Compound, System, Theory, Remark, Result
amorphous In-Zn oxide (In:Zn = 5:1), "In atom (bonded to 6 O at 2.13 to 2.30 Å), defect-free, quenched sample 7", r2SCAN with semicore states, "such values missed their lab check, which had only other elements; a learned potential made the glass", quadrupole coupling C_Q of ¹¹⁵In 169 MHz
"indium zinc oxide (amorphous, 1 In per 1 Zn)", "In atom (bonded to 5 O at 2.08 to 2.26 Å), pristine, quenched model 6", r2SCAN with semicore states, "such values missed their lab check, which had only other elements; a learned potential made the glass; the sign means little, as η is near 1", quadrupole coupling C_Q of ¹¹⁵In -151 MHz
amorphous In-Zn oxide (In:Zn = 2:1), "In atom (bonded to 6 O; 3.75 Å from the defect) at an O vacancy (charge +2; the missing O was bonded to 3 In; nearest metals In at 2.3 Å, In at 2.7 Å, In at 2.8 Å, Zn at 2.9 Å and Zn at 3.0 Å)", HSE06 on r2SCAN geometries, "such values missed their lab check, which had only other elements; a learned potential made the glass; includes a lasting rearrangement of the glass", quadrupole coupling C_Q of ¹¹⁵In 166 MHz
amorphous In-Ga-Zn oxide (In:Ga:Zn = 3:1:1), "In atom (bonded to 4 O; to 5 O without the defect; 3.07 Å from the defect) at an O vacancy (charge +2; the missing O was bonded to 4 In; nearest metals In at 2.2 Å, In at 2.5 Å, In at 2.6 Å, In at 2.7 Å and In at 3.1 Å)", HSE06 on r2SCAN geometries, "such values missed their lab check, which had only other elements; a learned potential made the glass", quadrupole coupling C_Q of ¹¹⁵In -94 MHz
amorphous In2O3, "In atom (bonded to 6 O; 3.81 Å from the defect) at an O vacancy holding one H (charge +1; as H on metal; the missing O was bonded to 4 In; nearest metals In at 2.0 Å, In at 2.4 Å, In at 2.5 Å, In at 2.6 Å and In at 3.4 Å)", HSE06 on r2SCAN geometries, "such values missed their lab check, which had only other elements; a learned potential made the glass", quadrupole coupling C_Q of ¹¹⁵In 178 MHz
amorphous In-Ga-Zn-O (In:Ga:Zn = 4:1:1), "In atom (bonded to 6 O at 2.11 to 2.33 Å), pristine, quenched model 5", LAK on r2SCAN geometries, "such values missed their lab check, which had only other elements; a learned potential made the glass; the sign means little, as η is near 1", quadrupole coupling C_Q of ¹¹⁵In -90 MHz
"indium gallium oxide (amorphous, 1 In per 2 Ga)", "In atom (bonded to 5 O; 3.65 Å from the defect) at an O vacancy holding two H (charge 0; as two H on metals; the missing O was bonded to 1 In and 2 Ga; nearest metals Ga at 2.0 Å, Ga at 2.2 Å, In at 2.3 Å, Ga at 2.8 Å and Ga at 3.5 Å)", LAK on r2SCAN geometries, "such values missed their lab check, which had only other elements; a learned potential made the glass", quadrupole coupling C_Q of ¹¹⁵In 322 MHz
"indium gallium oxide (amorphous, 2 In per 1 Ga)", "In atom (bonded to 6 O; to 7 O without the defect; 2.51 Å from the defect) at an O vacancy (charge +2; the missing O was bonded to 4 In; nearest metals In at 1.8 Å, In at 2.3 Å, In at 2.5 Å, In at 2.8 Å and Ga at 3.5 Å)", r2SCAN, "such values missed their lab check, which had only other elements; a learned potential made the glass; includes a lasting rearrangement of the glass", quadrupole coupling C_Q of ¹¹⁵In 152 MHz; field-gradient asymmetry η 0.24